Computed values

Calculations on interstitial oxygen near the interface between amorphous HfO2 and monolayer MoS2 (0.1 Å into the monolayer MoS2 from interface 1, bonded to 1 S at charge 0, bonded to 1 H + 1 Hf at charge -2) with HSE06+D3(BJ) (remark: one site in one model; this method missed its lab check) yield an isotropic 95Mo hyperfine splitting constant of the atom bearing the most spin density, in the -1 charge state of 18.7 MHz.